r²SCAN predicts that the Hf-Ni-Ir-In compound HfNiIrIn [F-43m] has an electron occupation of the 5s subshell per indium atom of 1.1, an occupied In 5s band center relative to the Fermi level of -7.23 eV, an electron occupation of the 5p subshell per indium atom of 2.5 and an occupied In 5p band center relative to the Fermi level of -3.93 eV.
r²SCAN predicts that the Ni-Ga-Al compound Ni5GaAl2 [Cmmm] has an electron occupation of the 3p subshell per aluminum atom of 2.4 and an occupied Al 3p band center relative to the Fermi level of -4.60 eV.
r²SCAN+rVV10 predicts that silver indium gallium bromide (AgInGa2Br8) [P-3] has an electron occupation of the 4d subshell per silver atom of 9.9, a centre of gravity of the occupied Ag 4d states with respect to the top of the valence band of -1.94 eV, an electron occupation of the 5s subshell per indium atom of 2.0, a centre of gravity of the occupied In 5s states with respect to the top of the valence band of -2.44 eV, an electron occupation of the 5p subshell per indium atom of 0.6 and an electron occupation of the 4s subshell per gallium atom of 1.0.
r²SCAN+rVV10 gives C18H48GeSi4 [R3] an electron occupation of the 4s subshell per germanium atom of 1.2, a centre of gravity of the occupied Ge 4s states with respect to the top of the valence band of -7.09 eV, an electron occupation of the 4p subshell per germanium atom of 3.1, a centre of gravity of the occupied Ge 4p states with respect to the top of the valence band of -0.86 eV, an electron occupation of the 3p subshell per silicon atom of 2.1 and an electron occupation of the 2p subshell per carbon atom of 3.5.
r²SCAN+rVV10 gives francium yttrium sulfide (FrY5S8) [C2/m] an electron occupation of the 4d subshell per yttrium atom of 1.7, an electron occupation of the 3p subshell per sulfur atom of 4.8 and a centre of gravity of the occupied S 3p states with respect to the top of the valence band of -1.48 eV.
r²SCAN gives ScPtAg [Cmcm] an electron occupation of the 3d subshell per scandium atom of 1.8, an occupied Sc 3d band center relative to the Fermi level of -2.75 eV, an electron occupation of the 5d subshell per platinum atom of 9.0, an occupied Pt 5d band center relative to the Fermi level of -3.53 eV, an electron occupation of the 4d subshell per silver atom of 9.8 and an occupied Ag 4d band center relative to the Fermi level of -5.15 eV.
r²SCAN gives the Ta-Ru-Rh-Cu compound TaRuRhCu [F-43m] an electron occupation of the 3d subshell per copper atom of 9.7 and an occupied Cu 3d band center relative to the Fermi level of -2.34 eV.
r²SCAN predicts that copper silicide (Cu3Si) [Cmmm] has an electron occupation of the 3d subshell per copper atom of 9.7, an occupied Cu 3d band center relative to the Fermi level of -3.74 eV, an electron occupation of the 3p subshell per silicon atom of 3.2 and an occupied Si 3p band center relative to the Fermi level of -5.08 eV.
r²SCAN+rVV10 predicts that Tl7SbSe6 [R3] has an electron occupation of the 4p subshell per selenium atom of 4.5 and a centre of gravity of the occupied Se 4p states with respect to the top of the valence band of -2.15 eV.
r²SCAN predicts that the La-Ag-Al compound La11Ag4Al9 [Cmmm] has an electron occupation of the 3p subshell per aluminum atom of 2.1 and an occupied Al 3p band center relative to the Fermi level of -1.61 eV.
r²SCAN gives Hf7ZrO16 [I-4m2] an electron occupation of the 5d subshell per hafnium atom of 1.6, a centre of gravity of the occupied Hf 5d states with respect to the top of the valence band of -3.22 eV, an electron occupation of the 4d subshell per zirconium atom of 1.7, a centre of gravity of the occupied Zr 4d states with respect to the top of the valence band of -3.17 eV, an electron occupation of the 2p subshell per oxygen atom of 4.9 and a centre of gravity of the occupied O 2p states with respect to the top of the valence band of -2.20 eV.
r²SCAN predicts that the Pd-Pt-In compound PdPt3In4 [R3] has an electron occupation of the 4d subshell per palladium atom of 9.4, an occupied Pd 4d band center relative to the Fermi level of -3.02 eV, an electron occupation of the 5d subshell per platinum atom of 9.1, an occupied Pt 5d band center relative to the Fermi level of -3.22 eV, an electron occupation of the 5s subshell per indium atom of 1.0 and an occupied In 5s band center relative to the Fermi level of -6.37 eV.